Computed values

According to r²SCAN, monoclinic Ni5Si4 (P2_1/m, no. 11) has a shear modulus of 74 GPa and a Young's modulus of elasticity of 195 GPa.

At the r²SCAN+U+rVV10 level, CuGa2O4 (P21/m) shows a shear modulus of 69 GPa and a Young's modulus of elasticity of 182 GPa.

According to r²SCAN+rVV10, BaAg (Cmcm) has a shear modulus of 11 GPa and a Young's modulus of elasticity of 30 GPa.

According to r²SCAN, trigonal ordered MgTe0.2Se0.6S0.2 (P3m1, no. 156) has a shear modulus of 44 GPa and a Young's modulus of elasticity of 108 GPa.

At the r²SCAN level, Heusler Ru2MnSn shows a shear modulus of 109 GPa and a Young's modulus of elasticity of 277 GPa.

At the r²SCAN+U+rVV10 level, orthorhombic Cu(O2)2 (Pnnm, no. 58) shows a shear modulus of 36 GPa and a Young's modulus of elasticity of 96 GPa.

According to r²SCAN, monoclinic Rb2ZrTi2O7 (P2_1/m, no. 11) has a shear modulus of 36 GPa and a Young's modulus of elasticity of 94 GPa.

Experiment gives CaB6 (Pm-3m) a Young's modulus of 451 GPa (298 K). At the r²SCAN level, cubic calcium boride (Pm-3m, no. 221) (treated as non-magnetic) shows a shear modulus of 92.4 GPa and a Young's modulus of elasticity of 231 GPa.

According to r²SCAN, monoclinic Li2CaMgAl2N4 (P2_1/c, no. 14) has a shear modulus of 80 GPa and a Young's modulus of elasticity of 196 GPa.

At the r²SCAN level, Na23Sb7S31 (C2) shows a shear modulus of 8 GPa and a Young's modulus of elasticity of 21 GPa.

At the LDA level, YPd5Hg2 (I4/mmm) shows a shear modulus of 48 GPa and a Young's modulus of elasticity of 132 GPa.

At the r²SCAN level, Zn2V2O7 (P21/c) shows a shear modulus of 47 GPa and a Young's modulus of elasticity of 122 GPa.

According to r²SCAN, cubic CoNiBeGe (F-43m, no. 216) has a shear modulus of 90 GPa and a Young's modulus of elasticity of 234 GPa.

According to r²SCAN, rhombohedral PdRuF6 (R-3, no. 148) has a shear modulus of 21 GPa and a Young's modulus of elasticity of 54 GPa.

As measured, BaAl2Si2O8 (celsian, C2/c) has a Young's modulus of 100 GPa (298 K, flexure modulus). At the r²SCAN level, α-hexacelsian (barium aluminum silicate) shows a shear modulus of 38 GPa and a Young's modulus of elasticity of 100 GPa.

At the r²SCAN level, hexagonal Mn3Sn (P63/mmc) shows a shear modulus of 49 GPa and a Young's modulus of elasticity of 120 GPa.